Calculated properties

[r²SCAN] 3C-SiC (F-43m), interstitial P, in the lowest form on its migration path (remark: a rival form or path lies close; not checked against measurements): lowest principal value of the elastic dipole (positive if it expands the crystal) (charge +1, Fermi level at the valence band top) = 28.7 eV, middle principal value of the elastic dipole (positive if it expands the crystal) (charge +1, Fermi level at the valence band top) = 31.1 eV, highest principal value of the elastic dipole (positive if it expands the crystal) (charge +1, Fermi level at the valence band top) = 46.6 eV